DFT results

1. NiAl (space group Pm-3m), step along [011] on the Al-ended (100) surface, unreconstructed, one layer high, from the vicinal (6 -1 1) surface with terraces 12.2 Å wide, second lowest-energy edge termination in PBEsol at midway chemical potentials, whose least coordinated atom is Al with 6 neighbours, stoichiometric, for the Al atom with 6 neighbours within 2.98 Å: GGA-PBEsol outward displacement from the bulk site (normal to the vicinal surface) -0.22 Å, mean change in its bond lengths from the bulk -0.9 %
2. Si0.5Ge0.5(100), with OH on each dimer's Si and H on its Ge, on alternate sides of the row, removal of one surface atom as GeH(g), 1.23 nm² slab cell: RPBE//r2SCAN+rVV10 (remark: not checked against measurements; an upper bound; one random arrangement of the alloy) removal energy (at the easiest site found, with any ligands taken from the surface) 4.65 eV
3. molybdenum mononitride (space group Pnma), Ag diffusing by the vacancy mechanism, replacing molybdenum, paired with a molybdenum vacancy, with b < c < a: optB86b-vdW on r2SCAN geometries (remark: not checked against measurements; the perfect host can distort, which makes this less sure; a structure wasn't relaxed in its final electronic state) solute-vacancy binding energy (positive if they attract) 0.44 eV
4. dissociation of adsorbed CNH2 into adsorbed CNH and H on Ni(111): r2SCAN+rVV10//rev-vdW-DF2 (remark: not checked against measurements) reaction energy (each species adsorbed separately) 0.10 eV
5. *Nb(CH3)2 → *Nb(CH3) + *CH3 on the Si-terminated (10-12) facet of NbSi2: harmonic transition-state theory on rev-vdW-DF2 (remark: this method missed its lab check on barriers; a bond is so stretched that an adsorbate may be little more than its pieces) log10 of the forward rate constant in s⁻¹ (200 °C) 12.0, log10 of the forward rate constant in s⁻¹ (300 °C) 12.3, log10 of the forward rate constant in s⁻¹ (400 °C) 12.4
6. defect complex of an oxygen vacancy and an added nitrogen atom near the a-Al2O3/a-In3GaZn2O8 heterointerface, z = 0.6 Å into amorphous In3GaZn2O8, with z = 0 at interface 2: HSE06 hybrid DFT (remark: one site in one model; shallow levels aren't counted; includes a wider rearrangement of the stack) stable charge with the Fermi level at the VBM of amorphous In3GaZn2O8 3 e, stable charge with the Fermi level at the CBM of amorphous In3GaZn2O8 -1 e
7. aqueous conversion of [Mn(NH2OH)2(H2O)4]²⁺ (octahedral, sextet, ligand bound by 1 O on N and 1 amine N, protonated at O on N and amine N) to [Mn(NH2OH)2(H2O)4]²⁺ (octahedral, sextet, ligand bound by 2 O on N, protonated at amine N ×2), ligand, in any protonation state: hydroxylamine: LC-ωPBE-D3(BJ)/SMD//B3LYP-D4 with no outer waters (remark: not checked against measurements) standard Gibbs energy change at 25 °C 11.4 kJ/mol
8. hydrogen interstitial defect in a-Ga-Zn-O, Ga/Zn = 2/1, EF − E_CBM = 0, Δμ = 0 with respect to ½H2: HSE06 hybrid DFT (remark: a learned potential made the glass; the activation energy is too high, to judge by measurements) standard deviation over samples of the lowest formation energy plus long-range migration barrier (charge +1) 0.17 eV
9. MoCl5(ads) on a-Al2O3, OH site density 7.2 /nm², intact molecule, surface coverage 0.90 nm^-2: RPBE-D3//r2SCAN+rVV10 (remark: not checked against measurements; one small patch, and a learned potential made the glass; the surface is metastable, as it has a lower form) adsorption energy (negative if bound) -1.79 eV
10. monoclinic HfO2 (space group P21/c), Sn on Hf's site next to a vacancy of O, charge -1, spin 1/2, on the O site with 3 Hf at a mean 2.08 Å, about C1 symmetry, nucleus: O with 3 Hf at 2.07 to 2.18 Å, 2.53 Å from the atom with the most spin: r2SCAN on HSE06 geometries quadrupole coupling eQVzz/h of ¹⁷O -1.26 MHz, net spin on the atom (in its Voronoi cell) 0.030 electrons
11. gaseous n-Si4H10, name: tetrasilane: ωB97M-V//ωB97X-D3(BJ) vertical ionization energy 9.74 eV, adiabatic ionization energy 8.75 eV, adiabatic electron affinity 0.12 eV
12. InGaZnO4 (amorphous, low density, 5.24 g/cm³), Zn atom (bonded to 4 O; 2.95 Å from the defect) at an O vacancy (charge 0; the missing O was bonded to 1 Ga and 2 Zn; nearest metals Ga at 1.6 Å, Zn at 1.7 Å, Zn at 2.1 Å, Zn at 2.9 Å and Ga at 3.0 Å): HSE06 on r2SCAN geometries (remark: such values missed their lab check; a learned potential made the glass; includes a lasting rearrangement of the glass) quadrupole coupling C_Q of ⁶⁷Zn -16.3 MHz
13. Sr2Pd2Al (space group Fdd2), r2SCAN structure, axes c < a < b: r2SCAN meta-GGA ballistic conductance per area (across the (001) plane) 0.196 ×10¹⁵ S/m², ballistic conductance per area (across the (100) plane) 0.222 ×10¹⁵ S/m², ballistic conductance per area (across the (010) plane) 0.302 ×10¹⁵ S/m², ballistic conductance per area (across the (110) plane) 0.249 ×10¹⁵ S/m², ballistic conductance per area (across the (101) plane) 0.209 ×10¹⁵ S/m², ballistic conductance per area (across the (011) plane) 0.218 ×10¹⁵ S/m²
14. chain-C6 adsorbed on Ni-terminated δ-Ni2Si(100) (axes b < a < c), chain-C6: a chain of bare carbon atoms: optB88-vdW//rev-vdW-DF2 (remark: the same calculation in rev-vdW-DF2 missed its lab check) formation energy (against CH4(g) and H2(g)) 11.27 eV
15. gaseous SiH3(NCO)⁻, doublet, anion of: (isocyanato)silane: ωB97X-D3(BJ) (remark: the ion is at best metastable) Hirshfeld charge on the Si atom 0.24 e, Hirshfeld charge on each H atom -0.12 e, Hirshfeld charge on the isocyanato ligand -0.88 e, Hirshfeld spin population on the Si atom 0.07, Hirshfeld spin population on each H atom 0.00, Hirshfeld spin population on the isocyanato ligand 0.92
16. layered hexagonal (held flat) AlN with Ge on 6.25% of the cation sites and compensating vacancies on 2.08% of the cation sites, stress-free, one quasi-random Al44Ge3N48 cell: DFT-LDA (remark: not checked against measurements) lattice constant a 3.277 Å, lattice constant c 4.129 Å